LDA predicts that the (001) O₃PbS surface (Pnma) (10.2 Å thick layer) has an electron affinity (EA) of 3.00 eV.